Crystal & Symmetry & Case & Theory & Remark & Result \\
\hline
alpha-As2Se3 & - & point defect Re_As, 4e site, 3-fold Se coordination, ⟨d⟩ = 2.43 Å & DFT-HSE06 & a lower state may be missing; spin-orbit coupling matters here, and is left out; less sure for a partly filled d or f shell & E(+1/0) - E_VBM 0.76 eV; E_CBM - E(+1/0) 1.28 eV; E(0/-1) - E_VBM 1.31 eV; E_CBM - E(0/-1) 0.73 eV \\
InAl3As4 & P-43m & Ir on Al's site, an ordered alloy & DD-RSH-CAM & spin-orbit coupling matters here, and is left out; less sure for a partly filled d or f shell; a charge may not be stable & E(+2/+1) - E_VBM 0.16 eV; E_CBM - E(+2/+1) 2.10 eV \\
CaF2 & Fm-3m & O on F's site next to interstitial F, in its lowest form at each charge & DD-r2SCAN & the spin is unsure; not checked against measurements & E(0/-1) - E_VBM 5.81 eV; dε(0/-1)/dP, referenced to the VBM 11 meV/GPa; rate of change with pressure of EC − ET for the (0/-1) level 60 meV/GPa \\
Si & - & (F_i–O_i) defect complex, net spin moment: 1 μB for charge 0, 0 μB for charge -1, metastable defect configuration for charge 0 & HISS & one charge is never the lowest (negative U); this method missed its lab check & E(0/-1) - E_VBM 0.48 eV; E_CBM - E(0/-1) 0.95 eV \\
CdTe & - & point defect B_i & r2SCAN+rVV10 with HSE06 band edges & a lower state may be missing; spin-orbit coupling matters here, and is left out & E(+3/+1) - E_VBM 0.35 eV; E_CBM - E(+3/+1) 1.22 eV \\
sapphire (Al2O3) & - & point defect Mo_i, spin-polarized, total moment 1 μB at charge state -1 and 0 μB at charge state -2 & DD-r2SCAN & one charge is never the lowest (negative U) & E(-1/-2) - E_VBM 7.95 eV; E_CBM - E(-1/-2) 2.20 eV \\
adjacent substitutional cobalt (on the molybdenum site) and oxygen (on the sulfur site) in free-standing monolayer 2H-MoS2 & - & - & r2SCAN+rVV10 + spin-orbit coupling & such values missed their lab check & E(-1/-2) - E_VBM 2.18 eV; E_CBM - E(-1/-2) -0.45 eV; defect level ε(-1/-2) with respect to the vacuum level -3.94 eV \\
baddeleyite-type HfO2 & - & (Y_Hf–V_O) defect complex, 3-fold Hf-coordinated O site, mean distance 2.08 Å, total magnetic moment 1 μB for q = 0 and 0 μB for q = -1 & DFT-HSE06 & - & E(0/-1) - E_VBM 4.54 eV; E_CBM - E(0/-1) 1.17 eV \\
an extra Be atom in porous organosilicate glass (SiCOH) with two methyl groups to three Si & - & mean over cells' lowest sites & DD-PBE0 on r2SCAN geometries & not checked against measurements; the glass is a bond-switching model & E(+2/0) - E_VBM 5.23 eV \\
ZnO & - & (Ag_Zn–N_O) defect complex, most stable configuration of each charge state & DD-r2SCAN & its two charges lie on unlike sites or axes; not checked against measurements & E(+2/0) - E_VBM 1.28 eV; dε(+2/0)/dP, referenced to the VBM -48 meV/GPa; rate of change with pressure of EC − ET for the (+2/0) level 64 meV/GPa \\
GaN & - & (Li_Ga–S_N) defect complex, spin-polarized, total moment 2 μB at charge state +1 and 1 μB at charge state 0 & DD-r2SCAN & - & E(+1/0) - E_VBM 0.64 eV; E_CBM - E(+1/0) 3.05 eV \\
AlN & - & (Ge_Al–S_N) defect complex, most stable configuration of each charge state & DFT-HSE06 & not checked against measurements & E(0/-1) - E_VBM 5.24 eV; dε(0/-1)/dP, referenced to the VBM 28 meV/GPa; rate of change with pressure of EC − ET for the (0/-1) level 16 meV/GPa \\
cubic Sc2O3 & Ia-3 & N on O's site next to a vacancy of O, in its lowest form at each charge & DFT-HSE06 & its two charges lie on unlike sites or axes; not checked against measurements & E(+1/0) - E_VBM 3.87 eV; dε(+1/0)/dP, referenced to the VBM -7 meV/GPa; rate of change with pressure of EC − ET for the (+1/0) level 15 meV/GPa \\
ordered Hf0.5Zr0.5O2 & P-1 & point defect Ag_Zr, ordered alloy & DD-RSH-CAM & less sure for a partly filled d or f shell & E(+1/-1) - E_VBM 2.04 eV; E_CBM - E(+1/-1) 4.48 eV; E(-1/-2) - E_VBM 2.40 eV; E_CBM - E(-1/-2) 4.12 eV; E(-2/-3) - E_VBM 3.45 eV; E_CBM - E(-2/-3) 3.08 eV \\
4H-SiC & - & complex formed by a P-for-C substitution and a vanadium-for-Si substitution, most stable configuration of each charge state & DFT-HSE06 & not checked against measurements & E(+2/+1) - E_VBM 0.68 eV; dε(+2/+1)/dP, referenced to the VBM 11 meV/GPa; rate of change with pressure of EC − ET for the (+2/+1) level -9 meV/GPa \\
GaP & - & (Zn_Ga–H_i) defect complex, most stable configuration of each charge state & DD-r2SCAN & the pair may not be bound; not checked against measurements & E(0/-2) - E_VBM 1.98 eV; dε(0/-2)/dP, referenced to the VBM -18 meV/GPa; rate of change with pressure of EC − ET for the (0/-2) level 0 meV/GPa \\